Simulation summary

[SevenNet-l3i5 (machine-learned potential)] Sn7S2SeTe4 in R3m: E_form = -0.34 eV per atom